Q: What does MACE-MPA-0 (machine-learned potential) give for rock-salt ScS (at p = 8 GPa) (remark: without LO-TO splitting)?
A: The highest phonon wavenumber at q = 0 (without LO–TO splitting) is 331 cm^-1.